{"formula": "LuZrGe4", "sg": "Amm2", "xc": "derived from Eliashberg theory (on r2SCAN's linear response, with PBEsol's spin-orbit correction)", "depairing current density J_d of the defect-free crystal [MA/cm²]": 0.55}
{"formula": "LaAu4Sn12", "sg": "Im-3, #204", "xc": "derived from Eliashberg theory (on r2SCAN's linear response, with PBEsol's spin-orbit correction)", "depairing current density J_d of the defect-free crystal [MA/cm²]": 0.46}
{"formula": "Ba3Pd6Tl5", "sg": "Immm", "xc": "derived from Eliashberg theory (on r2SCAN's linear response, with PBEsol's spin-orbit correction)", "depairing current density J_d of the defect-free crystal [MA/cm²]": 2.11}
{"formula": "HfZr3", "sg": "P6_3/mmc, #194", "xc": "derived from Eliashberg theory (on r2SCAN's linear response, with PBEsol's spin-orbit correction)", "depairing current density J_d of the defect-free crystal [MA/cm²]": 5.34}